compound; space group; functional; saturation magnetisation μ_0M_s [T]; DOS spin polarization at E_F [%]
orthorhombic Ba2 Bi1 Mn1 Se5; Cmc21; r2SCAN+rVV10; 0.18; 100